Simulation summary

Formula	Space group	Case	Functional	Remark	Result
Sr2LaNbN4	Pmn21	-	r²SCAN	-	constant-volume specific heat (Cv, 298 K) 0.351 kJ/(kg K)
SrBi3CuS6	Pmc21	-	r²SCAN	-	largest ωLO among the polar modes 300 1/cm
Be1 O6 P2	No. 20	-	r²SCAN	-	max. electronic part of the linear EO coefficient r 0.23 pm/V
Cl9 Rb3 Sc2	No. 167	-	r2SCAN and r2SCAN+rVV10	-	largest ωLO among the polar modes 392 1/cm
Se2 Sm1 Tl1	No. 166	-	HSE06	-	σa/τ (undoped, 900 K) 0.00028 ×10¹⁸ per Ω m s; undoped electrical conductivity over relaxation time along the c axis at 900 K 0.00034 ×10¹⁸ per Ω m s
SrAl2As2O7	R32	-	r²SCAN	without LO-TO splitting	maximum zone-center phonon frequency (no LO-TO splitting) 1054 1/cm
Cu1 Sb1 Se3 Sn1	No. 11	-	HSE06 + spin-orbit coupling	-	undoped Seebeck coefficient along the third-best conducting direction at room temperature -20 uV/K; undoped Seebeck coefficient along the third-best conducting direction at 600 K 4 uV/K; undoped Seebeck coefficient along the third-best conducting direction at 900 K 20 uV/K
Ag1 Al1 Cd1 Te3	No. 8	-	r2SCAN+rVV10	-	phonon cutoff frequency 346 1/cm; maximum ωLO(Γ) 346 1/cm; centroid of the phonon DOS 129 1/cm; θD (from mean phonon frequency) 247 K; max. phononic bandgap width 78 1/cm; vibrational energy at 0 K 23.9 meV atom⁻¹
In1 Se3 Y1	No. 160	temperature: 300 K	r2SCAN+rVV10	-	lattice contribution to the thermal conductivity 6.3 W/m·K; monoisotopic lattice thermal conductivity 6.4 W/m·K; lattice thermal conductivity including grain-boundary scattering (100 nm grains) 4.0 W/m·K; phononic thermal diffusivity 4.5 mm²/s; isochoric volumetric heat capacity 1.39 MJ/(m³ K); mode-heat-capacity-weighted average anharmonic linewidth as a percentage of frequency 1.2
Ge1 N1 Te1	No. 12	-	r2SCAN+rVV10	has imaginary modes; without LO-TO splitting	maximum zone-center phonon frequency (no LO-TO splitting) 2374 1/cm
N-phase NaNbO3	-	temperature: 300 K	r²SCAN	-	size of cubic forces relative to harmonic forces in per cent for classical thermal motion 16; percent 4-phonon contribution to τ⁻¹ of heat-carrying phonons 12; percentage of lattice thermal conductivity from wave-like tunnelling 16
Al2 P1 Sb1	No. 115	-	r2SCAN + spin-orbit coupling	The undoped crystal's own electrons and holes change the coefficient by 10 μV/K or more up to 10¹⁸ per cm³ at 900 K, and the second set's often at heavier doping and lower temperature too. Those values hang on the gap, and on giving electrons and holes the same relaxation time. r2SCAN usually makes a gap too narrow. HSE06 gives these bands a gap of 1.05 eV	intrinsic carrier density at 600 K 1e+16 cm^-3; intrinsic carrier density at 900 K 3.1e+17 cm^-3